[EV93] MnFe₈Pt₂Pd (Amm2), strained +6.75% in shear between [001] and [010] (remark: not the ground state; doubtful: the cells may differ in a second way, such as a distortion that only some of them made, so their differences needn't come from the stated change): density of states within about 0.4 eV of the Fermi level = 0.876 states/eV per atom
[vdW-DF3-opt2] GeSi₁₀C₅ (P3m1): density of states within about 0.4 eV of the Fermi level = 0.197 states/eV per atom